Simulation summary

According to r2SCAN, TaMo (1 1 1) (space group Cmmm, orthorhombic) has a surface energy of 2.85 J/m2.
According to r2SCAN, the (131) surface of AgZr15O32 (space group P1) has a surface energy of 1.15 J/m2.
At the r2SCAN level, MnFeGa (2 1 0) (space group Pnma, orthorhombic) shows a surface energy of 1.66 J/m2.
At the r2SCAN level, the (31-42) surface of Cd3Zn12VSe16 (space group R3m) (remark: perhaps lowered by a distortion) shows a surface energy of 0.53 J/m2.
At the r2SCAN level, the (103) surface of LiMgAg3 (space group P4/mmm) shows a surface energy of 0.92 J/m2.
According to r2SCAN, the (102) surface of Zr2CoCuSn2 (space group I-42d) (no spin) has a surface energy of 1.92 J/m2.
According to r2SCAN, Ca2PtSi (1 0 -1) (space group P21/m, monoclinic) has a surface energy of 0.62 J/m2.
At the r2SCAN level, L21 Pd2ZrIn (1 1 1) shows a surface energy of 1.56 J/m2.
At the r2SCAN+rVV10 level, HgAlI4 (0 1 2) (space group P-1, triclinic) (remark: perhaps lowered by a distortion) shows a surface energy of 0.14 J/m2.
At the r2SCAN+rVV10 level, the (102) surface of AgCuCdGeSe4 (space group I-4) shows a surface energy of 0.51 J/m2.
According to r2SCAN, Mg3Al2 (5 2 0) (space group P4132, cubic) has a surface energy of 0.83 J/m2.
Experimentally, Ti (P63/mmc) has a mean surface energy of 1.7 J/m². At the r2SCAN level, hexagonal close-packed titanium (10-12) shows a surface energy of 2.18 J/m2.